compound	space group	system	theory	remark	result
quartz (SiO2)	P3221	C_{O}–C_{O} complex, charge -1, spin 1/2, about C1 symmetry, nucleus: Si with 3 O at 1.63 to 1.66 Å and 1 C at 1.81 Å, 1.81 Å from the atom with the most spin	DD-PBE0 on HSE06 geometries	-	net spin on the atom (in its Voronoi cell) 0.044 electrons
baddeleyite-type HfO2	-	F_{O}–F_{i} complex, charge +1, spin 1/2, on the O site with 3 Hf at a mean 2.08 Å, about C1 symmetry, nucleus: F with 1 O at 2.13 Å, 3 Hf at 2.22 to 2.47 Å and 1 F at 2.29 Å, part of the defect, 2.13 Å from the atom with the most spin	r2SCAN on HSE06 geometries	a lower, rearranged state exists	net spin on the atom (in its Voronoi cell) 0.081 electrons
Si	-	Rh_{i} center, charge 0, spin 1/2, about C2v symmetry, nucleus: Si with 4 Si at 2.35 to 2.36 Å, 4.53 Å from the atom with the most spin, mean of 4 alike	PBEsol on HSE06 geometries	not a gapped ground state in this method; sensitive to the k-mesh	net spin on the atom (in its Voronoi cell) 0.014 electrons
4H-SiC	-	F_{C}–v_{Si} complex, 4H polytype, charge -2, spin 1/2, on the hexagonal site of Si and the quasi-cubic site of C, about C1 symmetry, nucleus: Si with 4 C at 1.83 to 1.92 Å, 1.83 Å from the atom with the most spin	r2SCAN on HSE06 geometries	-	net spin on the atom (in its Voronoi cell) 0.007 electrons
Si2N2O	Cmc21	F on O's site next to a vacancy of N, charge -1, spin 1/2, about C1 symmetry, nucleus: Si with 3 N at 1.75 to 1.77 Å and 1 Si at 2.51 Å, 2.51 Å from the atom with the most spin	PBEsol on HSE06 geometries	-	net spin on the atom (in its Voronoi cell) 0.172 electrons
β-Si3N4	-	Al_{Si}–v_{N} complex, charge -1, spin 1/2, on the N site with 3 Si at a mean 1.73 Å, about Cs symmetry, nucleus: Si with 3 N at 1.76 to 1.78 Å, with the most spin	r2SCAN on HSE06 geometries	-	net spin on the atom (in its Voronoi cell) 0.304 electrons
zincblende Si0.5Ge0.5	-	F_{i} center, an ordered alloy, charge 0, spin 1/2, about Cs symmetry, nucleus: F with 1 Si at 1.64 Å, part of the defect, 2.2 Å from the atom with the most spin	HSE06	this charge is never the stable one	net spin on the atom (in its Voronoi cell) 0.039 electrons; net s spin on the atom (in its PAW sphere) 0.005 electrons; net p spin on the atom (in its PAW sphere) 0.007 electrons